Simulation summary

## gaseous Ru(CO)2(NH3)⁺, cation of: amminedicarbonylruthenium
ωB97M-V//ωB97X-D3(BJ) results
2S+1 (ground state): 2

## cubic RuAl [Pm$\bar{3}$m, No. 221], vacancy-mediated migration of Pt, on Ru's site, paired with a vacancy of Ru
r2SCAN results
remark: not checked against measurements
solute–vacancy binding energy (positive = attractive): 0.13 eV

## H$_2$ on the (111) surface of rhodium precovered with 13.9 hydrogen atoms per nm², 1.01 nm² cell
rev-vdW-DF2 results
adsorbate net charge from Bader charge analysis: 0.03 e
ΔWF on adsorption: -0.21 eV
maximum harmonic vibrational wavenumber of the adsorbate: 2137 cm⁻¹

## the aqueous cleavage of the Si-H bond of Si(SiH3)(NH2)(OH)-H (a cluster model of silicon with nitrogen) by HF, 3 further explicit waters, etchant at 1 mol/L, an alternative to the lowest path found, associative path
PBE0-D3(BJ)/SMD//B3LYP-D4 results
remark: this method missed its lab check
overall free-energy barrier ΔG‡ (25 °C, largest climb from the reactants or any earlier minimum): 95.4 kJ mol⁻¹

## ligand dissociation step Al[MeC(NiPr)2]Cl2* → AlCl2* + MeC(NiPr)2* on the Al/Co-terminated (110) facet of CoAl, iPr-amd: N,N'-diisopropylacetamidinate
optB88-vdW//rev-vdW-DF2 results
remark: the same calculation in rev-vdW-DF2 missed its lab check
transition-state energy referenced to the vapour-phase reactant: -1.53 eV

## oxidative addition reaction Ru(CO)$_3$ + N$_2$H$_4$ → Ru(NH$_2$)$_2$(CO)$_3$ in the gas phase
PBE0-D3(BJ)//ωB97X-D3(BJ) results
remark: the same calculation in ωB97M-V missed its lab check on activation energies; spin-contaminated; a lower saddle may exist
enthalpy barrier at 298 K with respect to the free reactants on the singlet potential energy surface: -13.7 kJ mol⁻¹

## alpha-Al$_2$O$_3$, C incorporated on the O sublattice, charge +3, spin 1/2, about C1 symmetry, nucleus: O with 4 Al at 1.84 to 1.97 Å, 2.61 Å from the atom with the most spin
HSE06 results
l = 1 component of the spin population in the atom's PAW sphere: 0.023 electrons

## solid Hf(C5Me5)(C6H13N2)(Me)2 (C6H13N2 has SMILES CCN=C(C)[N-]CC), molecular crystal, space group P212121, 4 formula units per primitive cell
r2SCAN+rVV10//rev-vdW-DF2 results
remark: the same calculation in rev-vdW-DF2 missed its lab check on differences between like compounds
static energy of sublimation ΔE$_{sub}$, phonons and molecular vibrations excluded: 126.1 kJ mol⁻¹
molar enthalpy of sublimation at T = 298 K, taken as the electronic sublimation energy minus 2RT: 121.2 kJ mol⁻¹

## bare NiAl(110), surface Al atom (bonded to 6 Ni and 2 Al, and to O of the adsorbate; 0.2 Å above the adsorbate-free surface's top heavy atom) beside intact adsorbed EtOH, coverage 1.08 per nm²
RPBE ΔSCF on r2SCAN+rVV10 geometries results
remark: its lab check passed, but had no case like this
Al 2p3/2 chemical shift referenced to the substrate's own Al 2p3/2 line: 0.43 eV

## the reaction 2 Ir(C2H4)2Cp(g) + 9 AlH3(N(CH3)3)(g) → Ir2Al9(s) + 2 CpH(g) + 9 N(CH3)3(g) + 4 C2H4(g) + 25/2 H2(g)
ωB97M-V with measured sublimation enthalpies and rev-vdW-DF2's formation energy of the solid results
remark: this method missed its lab check
enthalpy of reaction at 298 K: -3.97 eV

## first transition state in the aqueous cleavage of the Si-O bond of Si(OCH3)2(CH2CH2CH3)-OCH3 by acid hydrolysis with H3O⁺, 3 further explicit waters, etchant at 1 mol/L, associative path; at this point: Si-O forms
ωB97M-V/SMD//B3LYP-D4 results
Si-O Wiberg bond order (bond to the leaving group): 0.47
IAO atomic charge at the Si centre: 1.76 e
leaving O atom charge (IAO): -0.56 e
WBI(Si–O, forming): 0.19

## gas-phase reaction AlCl3(py) → AlCl3 + pyridine, py: pyridine
CCSD(T)//PBE0-D3(BJ) results
BDE_298: 170.1 kJ mol⁻¹

## decomposition of adsorbed MoO$_2$Cl$_2$ to adsorbed MoOCl$_2$ and adsorbed O on silicon-terminated tetragonal MoSi$_2$(112) with 7.3 preadsorbed oxygen atoms per square nanometer, 1.24 nm² cell
harmonic transition-state theory on r2SCAN+rVV10//rev-vdW-DF2 results
remark: the same calculation in rev-vdW-DF2 missed its lab check on clean surfaces' barriers; the surface itself rearranges; an adsorbed state may be short-lived; it may split as it lands; the layer has a lower arrangement that the search missed; may include a further rebuilding of the surface; only an estimate, as no saddle converged; may be too fast, as any rise to the separated fragments isn't counted
log10 of the forward rate coefficient in s⁻¹ at 200 °C: 9.1
log10 of the forward rate coefficient in s⁻¹ at 300 °C: 9.7
log10 of the forward rate coefficient in s⁻¹ at 400 °C: 10.1

## dissociative electron attachment to gas-phase ZnCl$_2$(CO) yielding ZnCl(CO)⁻ + Cl
r2SCAN-D4//ωB97X-D3(BJ) results
remark: not checked against measurements
thermochemical threshold E$_{th}$(0 K): 2.40 eV

## SiBr$_2$N(CH$_3$)$_2$* dissociation to N(CH$_3$)$_2$* + SiBr$_2$* on Mo$_3$Si(110)-Si
rev-vdW-DF2 results
breaking N-Si bond distance at the TS: 2.77 Å
ν‡ (magnitude of the imaginary frequency, fixed slab): 117 cm⁻¹
q$_{ads}$(TS), net Bader charge: -0.88 e
ΔZPE‡ (forward): -0.06 eV

## SiO$_2$/strained-Si$_{0.75}$Ge$_{0.25}$(110) (in-plane lattice constant of Si), Si atom (bonded to 3 O at 1.62 to 1.63 Å and 1 Si at 2.55 Å; 1.3 Å from the defect's centre; 5.3 Å into the amorphous SiO2 from the interface) at an O vacancy (charge 0; 5.5 Å into the amorphous SiO2 from the interface) in a stack
HSE06 results
remark: one small model of the interface
ground-state IAO charge of Si: 1.43 e

## As substituting for Si at the coincidence interface of tetragonal WSi2(110) with N-terminated TiN(111), one solute atom per 0.71 nm², matched at 4:9 surface cells, rotated by 0.2°, TiN strained by 1.2% and 0.4%
RPBE results
remark: not checked against measurements; an idealized interface, with no sites tried inside the TiN
minimum segregation energy over all sites, relative to a substitutional site in bulk WSi$_2$ (negative if bound): -1.02 eV

## Cu(CF3C(O)CC(CF3)O)(hfac) adsorbed on Cu(111), hfac: hexafluoroacetylacetonate
rev-vdW-DF2 results
longest C–F bond in the adsorbed species: 1.36 Å
d_Cu–C of the adsorbed species: 2.06 Å

## Br$_2$-induced oxidation in water of the Ga–Sb linkage in a GaCl$_2$(H$_2$O)–SbH$_2$ cluster representing GaSb, 3 further explicit waters, etchant at 1 mol/L, multistep oxidation
PBE0-D3(BJ)/SMD//B3LYP-D4 results
remark: this method missed its lab check; no saddle was found, so a constrained structure stands in for it; in ωB97M-V/SMD it lies below a neighboring minimum, so is no barrier from that side; includes the metal's uptake of water; the metal may hold too few waters
Gibbs energy of the first transition state relative to the separated reactants (Sb-Br forms and Br-Br breaks, 25 °C): 3.5 kJ/mol

## lanthanum-doped HfO$_2$/SiO$_2$ on (001) silicon, O atom (bonded to 1 Si at 1.63 Å, 1 Hf at 2.22 Å and 1 La at 2.63 Å; 0.4 Å into the amorphous SiO2 from the SiO2/HfO2 interface nearest the channel's lower face) in a stack
HSE06 results
remark: one small model of the interface
ground-state IAO charge of O: -0.91 e

## a-InGaZnO$_4$ (low density, 4.75 g/cc), O atom (neighbours Ga at 1.84 Å (which has 4 O), Zn at 1.88 Å (3 O), Ga at 1.98 Å (3 O); 3.1 Å from the defect) at an O vacancy (charge 0; the missing O was bonded to 1 Ga and 2 Zn; nearest metals Ga at 1.5 Å, Zn at 1.7 Å, Zn at 2.8 Å, In at 3.1 Å and Ga at 3.6 Å), 1 eV broadening, energy scale calibrated to ZnO's measured peak
r2SCAN with a full core hole results
remark: such values missed their lab check; a learned potential made the glass
leading-edge position of the O K-edge XAS at σ$_{abs}$ = 0.25 Mb: 531.84 eV
centre of gravity of the oxygen K-edge X-ray absorption spectrum over 528–548 eV: 538.34 eV
1st peak energy in O K-XANES (of 3 peaks): 534.1 eV
O K-edge photoabsorption peak location (no. 2 of 3): 537.6 eV
O K-edge absorption peak energy (3rd of 3 peaks): 540.3 eV

## hydroxylated monoclinic HfO2(-111), with 2.3 terminal OH and 2.3 bridging OH per nm², N atom (bonded to 2 C and Hf, and to Hf of the surface; one of 2 alike) of intact adsorbed Hf(NMe2)4, coverage 0.76 per nm²
r2SCAN ΔSCF on r2SCAN+rVV10 geometries results
remark: not checked against measurements; at best metastable, as a reacted form is lower
ΔE$_B$(N 1s) vs. N bonded to 2 C and 1 Hf in Hf(NMe2)4(g): -0.20 eV
initial-state contribution to the N 1s core-level shift relative to N bonded to 2 C and Hf in gas-phase Hf(NMe2)4: 0.97 eV
N 1s final-state shift referenced to N bonded to 2 C and Hf in gaseous TDMAHf: -1.17 eV

## clean TiN(100) surface, reaction Si(nPr)Cl3 → Si(nPr)Cl2* + Cl* (Si(nPr)Cl3 = trichloro(propyl)silane), 1.16 nm² cell, gas at 10 Pa
transition-state theory on r2SCAN+rVV10 results
remark: this method missed its lab check on sticking probabilities
E$_a$(from adsorbed state, 250 °C) in the Arrhenius rate law: 0.16 eV
log10 of the prefactor of the reaction from the adsorbed state in s⁻¹ at 250 °C: 13.0
log k (base 10, k in s⁻¹) for the surface reaction from the adsorbed state at 250 °C: 11.5
log10 of the reverse rate constant in s⁻¹ at 250 °C: 9.0
log10 of the site-normalized forward reaction rate in s⁻¹ at 250 °C, treating the reaction as irreversible: 4.2

## the gas-phase dissociation WOI⁺ → WO + I⁺
ωB97M-V//ωB97X-D3(BJ) results
remark: not checked against measurements; includes a large, rough spin-orbit shift; a ground state's spin is unsure
0 K dissociation energy: 5.01 eV